| compound | case | theory | shortest Si-Pt bond length between adsorbate and surface [Å] |
|---|---|---|---|
| Si₂H₆ on the bare platinum (111) surface | coverage 0.94 per nm², reacted: split into 2 × SiH (on Pt) and 4 × H (on Pt), 4 Si-H and 1 Si-Si bonds opened | RPBE | 2.28 |